Simulation summary

ordered Mg₀.₂₅Hg₀.₇₅Se₀.₂₅Te₀.₇₅ (space group R3m) by hybrid DFT (HSE06) => theoretical direct gap Eg,dir 0.166 eV